## RuRh2Pt [I4/mmm], (100) surface, 9.5 Å film
DFT-LDA results
electronic density of states near the Fermi level (within about 0.2 eV): 1.379 states/eV per atom

## NbPtS<sub>2</sub>Se<sub>2</sub> [Pm, No. 6], isolated sheet, 2 layers
TASK results
electronic density of states near the Fermi level (within about 0.2 eV): 0.518 states/eV per atom

## Co<sub>2</sub>CuAl<sub>3</sub> (101) [P4/mmm, No. 123], 10.8 Å film
DFT (PBEsol) results
electronic density of states near the Fermi level (within about 0.2 eV): 0.615 states/eV per atom

## Ir<sub>8</sub>Pt [I4/mmm, No. 139]
r2SCAN meta-GGA results
electronic density of states near the Fermi level (within about 0.2 eV): 0.982 states/eV per atom